Simulation summary

LAK ΔSCF on r2SCAN geometries gives an O atom (neighbours Ga at 1.86 Å (which has 5 O), In at 2.09 Å (5 O), In at 2.12 Å (5 O); 3.39 Å from the defect) at an O vacancy holding one H (charge -1; as H on metal; the missing O was bonded to 3 In and 1 Zn; nearest metals Zn at 1.6 Å, In at 2.0 Å, In at 2.3 Å, In at 2.5 Å and Ga at 3.6 Å) in glassy InGaZnO4 (remark: not checked against measurements; a learned potential made the glass; metals trap two of the electrons, and in HSE06 such forms are almost never as stable as charge +1; without the cell's charged background, about 0.2 eV higher per unit of positive charge) a XPS chemical shift ΔE_b of the O 1s level relative to its mean in the defect-free film of -0.40 eV.